Computed values

The reaction MoOCl4 → MoOCl3* + Cl* on amorphous InGaZnO₄ with 6.9 OH/nm² (1.16 nm² supercell, gas pressure 10 Pa) was studied in transition-state theory on HSE06-D3(BJ)//r²SCAN+rVV10 (remark: r2SCAN+rVV10 missed its lab check on sticking probabilities; a higher saddle may lie on the way; includes a rearrangement of the surface; one patch of a glass that a learned potential made; other bonds change too; the adsorbed molecule has a nearly broken bond; the slab has a lower form), where its Arrhenius activation energy of the reaction from the adsorbed state (250 °C) equals 0.43 eV, its log10 of the rate constant of the reaction from the adsorbed state in s⁻¹ (250 °C) equals 7.7 and its log10 of the forward rate per site in s⁻¹, ignoring the reverse reaction (250 °C) equals 4.2.
The reaction N-H* + HfCl4 → N-HfCl3* + HCl at a full inhibitor layer of butanethiol (bound by BuSH + NH2* → C4H9S* + NH3; 3.8 per nm²), less one molecule per cell, on aminated m-HfO₂(001) with 3.8 bridging NH₂/nm² and 3.8 bridging OH/nm² (simulation cell cross-section 1.06 nm²) was studied in ωB97M-V//r²SCAN+rVV10 (remark: not checked against measurements; an unconfirmed saddle; the slab has a lower form), where its transition-state energy (relative to the separated reactants) equals -0.06 eV, its activation barrier (from the adsorbed state) equals 2.32 eV and its shift of the transition-state energy by the inhibitor (inhibited less uninhibited surface, each at its best site) equals 1.01 eV.
The reaction [C2H3O2]* + Ru(acac)2(CO)2 → [C2H3O2]Ru(acac)2(CO)* + CO (Ru(acac)2(CO)2 = bis(acetylacetonato)dicarbonylruthenium) at a full inhibitor layer of acetic acid (bound by AcOH + OH* → C2H3O2* + H2O; 0.7 per nm²) on methylated amorphous SiO₂ with 2.8 Si-CH₃/nm² and 1.4 OH/nm² (model of SiOCH) (1.45 nm² supercell, gas pressure 10 Pa) was studied in transition-state theory on ωB97M-V//r²SCAN+rVV10 (remark: not checked against measurements; crowded by its periodic images; one patch of a glass that a learned potential made; the slab may have a lower form; with estimated vibrations), where its log10 of the net rate per site in s⁻¹, ignoring competing reactions (150 °C) equals -21.0, its log10 of the net rate per site in s⁻¹, ignoring competing reactions (250 °C) equals -17.6 and its log10 of the net rate per site in s⁻¹, ignoring competing reactions (350 °C) equals -15.3.
Within optB88-vdW//r²SCAN+rVV10, MoO2Br2 adsorbed on a full inhibitor layer of bis(dimethylamino)dimethylsilane (bound by SiMe2(NMe2)2 → SiC4H12N* + C2H6N*; 1.3 per nm²) on bare W(110) (1.48 nm² cell) (remark: not checked against measurements) is found to have a molecular adsorption energy (negative if bound) of -1.04 eV.
Within transition-state theory on optB88-vdW//r²SCAN+rVV10, the reaction MoCl5 → MoCl4* + Cl* on (2×2)-O/Ru(0001) with 1/4 ML of O at hcp sites (1.01 nm² supercell, gas pressure 10 Pa) (remark: r2SCAN+rVV10 missed its lab check on sticking probabilities) is found to have a Arrhenius activation energy of the reaction from the adsorbed state (250 °C) of 0.09 eV, a log10 of the rate constant of the reaction from the adsorbed state in s⁻¹ (250 °C) of 11.8, a log10 of the reverse rate constant in s⁻¹ (250 °C) of 8.1 and a log10 of the reaction probability per collision (250 °C) of 0.0.
The reaction Ru(tmm)(CO)3 → Ru(tmm)(CO)3* (between the inhibitors; Ru(tmm)(CO)3 = tricarbonyl(trimethylenemethane)ruthenium) at a full inhibitor layer of bis(dimethylamino)dimethylsilane (bound by SiMe2(NMe2)2 → SiC6H17N2* + ½ H2; 2.0 per nm²) on bare Mo(110) (1.54 nm² cell, gas at 10 Pa) was studied in transition-state theory on rev-vdW-DF2//r²SCAN+rVV10 (remark: not checked against measurements; from a constrained structure, not a true saddle; the inhibitors move aside, over an unknown barrier; the top may be a constrained point on the way into the layer; with estimated vibrations), where its log10 of the net rate per site in s⁻¹, ignoring competing reactions (150 °C) equals -0.3, its log10 of the net rate per site in s⁻¹, ignoring competing reactions (250 °C) equals -0.7 and its log10 of the net rate per site in s⁻¹, ignoring competing reactions (350 °C) equals -0.9.
The reaction Mo(CO)6 → Mo(CO)5* + CO* at a full inhibitor layer of pyrrole (bound by pyrrole → C4H4N* + ½ H2; 3.9 per nm²) on bare TiN(100) slab (1.78 nm² supercell, gas pressure 10 Pa) was studied in transition-state theory on r²SCAN+rVV10 (remark: not checked against measurements; from a constrained structure, not a true saddle; the inhibitors move aside, over an unknown barrier; with estimated vibrations), where its log10 of the prefactor of the reaction from the adsorbed state in s⁻¹ (250 °C) equals 13.1 and its log10 of the rate constant of the reaction from the adsorbed state in s⁻¹ (250 °C) equals -9.5.
Within optB88-vdW//r²SCAN+rVV10, tricarbonyl(trimethylenemethane)ruthenium adsorbed on a full inhibitor layer of (dimethylamino)trimethylsilane (bound by SiMe3(NMe2) → SiC5H14N* + H*; 2.7 per nm²), less one molecule per cell, on clean CoSi₂(111) terminated by a Si-Co-Si trilayer (simulation cell cross-section 1.10 nm²) (remark: not checked against measurements) is found to have a molecular adsorption energy (negative if bound) of -0.97 eV.
The reaction Ru(CO)3(tmm·H)* + H2 → Ru(CO)2(tmm·H)(H2)* + CO on amorphous MoO3 with 4.1 OH per nm² (a model of molybdenum's native oxide), carrying the product of O-H* + Ru(tmm)(CO)3 → O-Ru(CO)3(tmm·H)* (1.46 nm² supercell, gas pressure 10 Pa) was studied in transition-state theory on HSE06-D3(BJ)//r²SCAN+rVV10 (remark: not checked against measurements; one patch of a glass that a learned potential made; the ligand could probably leave far faster unaided; with estimated vibrations), where its Arrhenius activation energy of the reaction from the adsorbed state (250 °C) equals 1.49 eV, its log10 of the rate constant of the reaction from the adsorbed state in s⁻¹ (250 °C) equals -0.9, its log10 of the reverse rate constant in s⁻¹ (250 °C) equals 7.8 and its log10 of the reaction probability per collision (250 °C) equals -12.1.
Within transition-state theory on rev-vdW-DF2//r²SCAN+rVV10, MoCl5 adsorbed on a full inhibitor layer of ethanol (bound by EtOH → C2H5O* + H*; 5.1 per nm²), less one molecule per cell, on bare C54 TiSi₂(001) surface (1.57 nm² supercell, gas pressure 10 Pa) (remark: not checked against measurements; the slab has a lower form; with estimated vibrations) is found to have a log10 of the equilibrium fractional coverage by the intact molecule, ignoring reactions (400 °C) of -0.4.
Within transition-state theory on rev-vdW-DF2//r²SCAN+rVV10, the reaction Mo(NMe2)3* + H2 → MoH(NMe2)2* + HNMe2 on AlN(0001), with NH2 on three in four of the top Al atoms and NH3 on the rest, carrying the product of N-H* + Mo(NMe2)4 → N-Mo(NMe2)3* + HNMe2 (1.00 nm² cell, gas at 10 Pa) (remark: not checked against measurements; the polar slab has an unscreened field; the precursor's own reaction is doubtful; the reference surface relaxed to a lower form) is found to have a log10 of the reverse rate constant in s⁻¹ (250 °C) of 9.5.
The reaction Ru(EtCp)2 → C14H17Ru* + H* (by C-H scission; Ru(EtCp)2 = bis(ethylcyclopentadienyl)ruthenium) on adsorbate-free (010) face of NiSi (Miller indices referred to the Pnma cell with b shortest) (1.13 nm² supercell, gas pressure 10 Pa) was studied in transition-state theory on r²SCAN+rVV10 (remark: this method missed its lab check on sticking probabilities; a higher saddle may lie on the way; assumes that the H is carried off; crowded by its periodic images; the adsorbed molecule has a nearly broken bond; the slab has a lower form; with estimated vibrations), where its log10 of the net rate per site in s⁻¹, ignoring competing reactions (150 °C) equals 2.4, its log10 of the net rate per site in s⁻¹, ignoring competing reactions (250 °C) equals 4.0, its log10 of the net rate per site in s⁻¹, ignoring competing reactions (350 °C) equals 4.1 and its log10 of the net rate per site in s⁻¹, ignoring competing reactions (450 °C) equals 4.1.
Within transition-state theory on rev-vdW-DF2//r²SCAN+rVV10, the reaction [C6H6N]* + HfCp2Me2 → Me* + [C6H6N]Hf(C5H5)2Me (HfCp2Me2 = bis(cyclopentadienyl)dimethylhafnium) at a full inhibitor layer of aniline (bound by aniline → C6H6N* + ½ H2; 5.4 per nm²) on bare Cu(111) (1.48 nm² cell, gas at 10 Pa) (remark: not checked against measurements; a surface atom is drawn up, over an unknown barrier; with estimated vibrations) is found to have a Arrhenius activation energy of desorption of the gaseous product (250 °C) of 1.31 eV and a log10 of the rate constant of desorption of the gaseous product in s⁻¹ (250 °C) of 6.3.
Within rev-vdW-DF2//r²SCAN+rVV10, tricarbonyl(trimethylenemethane)ruthenium adsorbed on a full inhibitor layer of pyridine (bound by pyridine → C5H4N* + ½ H2; 4.2 per nm²), less one molecule per cell, on bare Pt(111) (1.67 nm² cell) (remark: not checked against measurements; it binds more strongly between the inhibitors) is found to have a molecular adsorption energy (negative if bound) of -0.46 eV.
Within HSE06-D3(BJ)//r²SCAN+rVV10, the reaction [C7H5O2]* + Hf(NMe2)4 → NMe2* + [C7H5O2]Hf(NMe2)3 (Hf(NMe2)4 = tetrakis(dimethylamido)hafnium) at a full inhibitor layer of benzoic acid (bound by PhCOOH + NH2* → C7H5O2* + NH3; 4.3 per nm²), less one molecule per cell, on a-Si₃N₄ with 4.3 NH₂/nm² and 4.3 NH/nm² (simulation cell cross-section 1.16 nm²) (remark: not checked against measurements; from a constrained structure, not a true saddle; its edge-sharing tetrahedra may be unusually reactive; one patch of a glass that a learned potential made; the slab has a lower form) is found to have a transition-state energy (relative to the separated reactants) of 3.90 eV and an activation barrier (from the adsorbed state) of 4.73 eV.
Within HSE06-D3(BJ)//r²SCAN+rVV10, the reaction [C2H5O]* + Ru(tmm)(CO)3 → [C2H5O]Ru(tmm)(CO)2* + CO (Ru(tmm)(CO)3 = tricarbonyl(trimethylenemethane)ruthenium) at a full inhibitor layer of ethanol (bound by EtOH + OH* → C2H5O* + H2O; 5.7 per nm²), less one molecule per cell, on wurtzite CoO(0001) with 5.7 bridging OH per nm² (a model of cobalt's native oxide) (1.40 nm² cell) (remark: not checked against measurements; from a constrained structure, not a true saddle; other bonds change too) is found to have a transition-state energy (relative to the separated reactants) of 3.25 eV and an activation barrier (from the adsorbed state) of 3.66 eV.
The reaction Ru(EtCp)* + H2 → RuH* + EtCpH on hydroxylated monoclinic ZrO2(-111), with 4.5 bridging OH per nm², carrying the product of O-H* + Ru(EtCp)(NC4H4) → O-Ru(EtCp)* + pyrrole (simulation cell cross-section 1.33 nm²) was studied in ωB97M-V//r²SCAN+rVV10 (remark: not checked against measurements; the precursor's own reaction is doubtful), where its reaction energy (from the separated reactants to the separated products) equals 3.20 eV.
Within transition-state theory on ωB97M-V//r²SCAN+rVV10, the reaction O-[C4H12NSi]* + MoO2(acac)2 → O-MoO(acac)2(O[C4H12NSi])* (MoO2(acac)2 = bis(acetylacetonato)dioxomolybdenum) at a full inhibitor layer of bis(dimethylamino)dimethylsilane (bound by SiMe2(NMe2)2 + H* → SiC4H12N* + C2H7N; 1.8 per nm²) on amorphous Al2O3 with 7.2 OH per nm² (1.11 nm² cell, gas at 10 Pa) (remark: not checked against measurements; crowded by its periodic images; one patch of a glass that a learned potential made; the slab has a lower form; with estimated vibrations) is found to have a log10 of the rate constant of the reaction from the adsorbed state in s⁻¹ (250 °C) of -17.1.
Within transition-state theory on optB88-vdW//r²SCAN+rVV10, the reaction Ru(PhEt)(Et-chd·H)* + H2 → Ru(Et-chd·H)(H2)* + PhEt (with the co-reactant's H-H bond parted) on amorphous TiO2 with 4.1 OH per nm², carrying the product of O-H* + Ru(PhEt)(Et-chd) → O-Ru(PhEt)(Et-chd·H)* (1.46 nm² cell, gas at 10 Pa) (remark: not checked against measurements; a lower path may exist; an approximate top, which may be no true saddle; one patch of a glass that a learned potential made; the precursor's own reaction is doubtful) is found to have a Arrhenius activation energy of the reaction from the adsorbed state (250 °C) of 1.18 eV, a log10 of the rate constant of the reaction from the adsorbed state in s⁻¹ (250 °C) of 0.5 and a log10 of the reaction probability per collision (250 °C) of -11.7.
Within transition-state theory on rev-vdW-DF2//r²SCAN+rVV10, the reaction Ru(dmpd)* + H2 → RuH(dmpd)* + H* (with that H on an atom that held the fragment) on amorphous WO3 with 4.1 OH per nm² (a model of tungsten's native oxide), carrying the product of O-H* + Ru(dmpd)2 → O-Ru(dmpd)* + Hdmpd (1.46 nm² supercell, gas pressure 10 Pa) (remark: not checked against measurements; an unconfirmed saddle; one patch of a glass that a learned potential made; the path was followed in a higher electronic state; the precursor's own reaction is doubtful; with estimated vibrations) is found to have a log10 of the rate constant of the reaction from the adsorbed state in s⁻¹ (250 °C) of -1.7.
The reaction Si-H* + Hf(NEtMe)4 → Si-NEtMe* + HfH(NEtMe)3 (Hf(NEtMe)4 = tetrakis(ethylmethylamido)hafnium) on (0001) face of 4H-SiC with a single hydrogen atom on every outermost silicon (1.56 nm² supercell, gas pressure 10 Pa) was studied in transition-state theory on HSE06-D3(BJ)//r²SCAN+rVV10 (remark: r2SCAN+rVV10 missed its lab check on sticking probabilities; a lower path may exist; on the hexagonally stacked one of this polytype's two terraces; with estimated vibrations), where its log10 of the net rate per site in s⁻¹, ignoring competing reactions (150 °C) equals -25.9, its log10 of the net rate per site in s⁻¹, ignoring competing reactions (250 °C) equals -21.9, its log10 of the net rate per site in s⁻¹, ignoring competing reactions (350 °C) equals -19.1 and its log10 of the net rate per site in s⁻¹, ignoring competing reactions (450 °C) equals -17.1.
The reaction CoCp2 → Co(C5H5)* + C5H5* (CoCp2 = bis(cyclopentadienyl)cobalt) at a full inhibitor layer of butanethiol (bound by BuSH → C4H9S* + ½ H2; 6.1 per nm²), less one molecule per cell, on clean Co(0001) (1.47 nm² supercell, gas pressure 10 Pa) was studied in transition-state theory on optB88-vdW//r²SCAN+rVV10 (remark: not checked against measurements; a surface atom is drawn up, over an unknown barrier; from a constrained structure, not a true saddle; its electronic state is in doubt; the final products' energy is unknown; the inhibitors move aside, over an unknown barrier; with estimated vibrations), where its log10 of the net rate per site in s⁻¹, ignoring competing reactions (150 °C) equals -45.1, its log10 of the net rate per site in s⁻¹, ignoring competing reactions (250 °C) equals -36.7 and its log10 of the net rate per site in s⁻¹, ignoring competing reactions (350 °C) equals -31.0.
Within r²SCAN+rVV10, the reaction O-H* + Ru(EtCp)2 → O-Ru(EtCp)* + EtCpH (Ru(EtCp)2 = bis(ethylcyclopentadienyl)ruthenium) at a full inhibitor layer of pyridine (bound by pyridine → pyridine*; 1.9 per nm²) on model Ru native oxide: disordered RuO₂ overlayer on Ru(0001), 3.8 OH per nm² (simulation cell cross-section 1.57 nm²) (remark: an unconfirmed saddle; one patch of a glass that a learned potential made; the reference layer relaxed to a lower form) is found to have a reacting H-C distance at the transition state of 1.34 Å, a reacting Ru-O distance at the transition state of 2.14 Å, a reacting O-H distance at the transition state of 1.30 Å, a reacting Ru-C distance at the transition state (shortest of 5) of 2.36 Å and a reacting Ru-C distance at the transition state (longest of 5) of 3.61 Å.
The reaction MoCl5 → MoCl4* + Cl* on bare β-Mo2N(001) (1.44 nm² supercell, gas pressure 10 Pa) was studied in transition-state theory on rev-vdW-DF2//r²SCAN+rVV10 (remark: this method missed its lab check on sticking probabilities; its electronic state is in doubt; r2SCAN+rVV10's magnetism here may be an artefact; the slab has a lower form), where its Arrhenius activation energy of the reaction from the adsorbed state (250 °C) equals 0.32 eV, its log10 of the rate constant of the reaction from the adsorbed state in s⁻¹ (250 °C) equals 9.9, its log10 of the reverse rate constant in s⁻¹ (250 °C) equals 5.1 and its log10 of the reaction probability per collision (250 °C) equals 0.0.
The reaction O-H* + HfCl4 → O-HfCl3* + HCl at a full inhibitor layer of (dimethylamino)trimethylsilane (bound by SiMe3(NMe2) + H* → SiC3H9* + C2H7N; 3.3 per nm²), less one molecule per cell, on Si₀.₅Ge₀.₅(100) surface with each dimer's Si bearing OH and its Ge bearing H, on alternate sides of the dimer row (1.22 nm² supercell, gas pressure 10 Pa) was studied in transition-state theory on r²SCAN+rVV10 (remark: not checked against measurements; one random arrangement of the alloy; with estimated vibrations), where its log10 of the net rate per site in s⁻¹, ignoring competing reactions (150 °C) equals 2.6, its log10 of the net rate per site in s⁻¹, ignoring competing reactions (250 °C) equals 2.0 and its log10 of the net rate per site in s⁻¹, ignoring competing reactions (350 °C) equals 1.6.
Within transition-state theory on optB88-vdW//r²SCAN+rVV10, bis(ethylbenzene)molybdenum adsorbed on Si(100)-(2×1), with one Cl on each dimer atom (1.18 nm² cell) (remark: not checked against measurements; a structure isn't fully relaxed; an electron probably moves on adsorption) is found to have a Arrhenius activation energy of molecular desorption (250 °C) of 1.21 eV, a log10 of the rate constant of molecular desorption in s⁻¹ (150 °C) of 3.7, a log10 of the rate constant of molecular desorption in s⁻¹ (250 °C) of 6.4, a log10 of the rate constant of molecular desorption in s⁻¹ (350 °C) of 8.3 and a log10 of the rate constant of molecular desorption in s⁻¹ (450 °C) of 9.6.